First-principles data

Zr2MoFe3 (space group R-3m)
functional: r²SCAN
heat of formation: -0.12 eV/atom